1. AlP(001)/TiRh3 interface: DFT-r2SCAN energy per unit interface area 0.12 J m⁻²
2. Si(001)/ScIr interface: DFT-r2SCAN energy per unit interface area 0.38 J m⁻²
3. O-terminated diamond(001)/NbRh interface: DFT-r2SCAN energy per unit interface area -2.35 J m⁻²
4. SiGe(001)/LaPd3 interface: DFT-r2SCAN energy per unit interface area -0.19 J m⁻²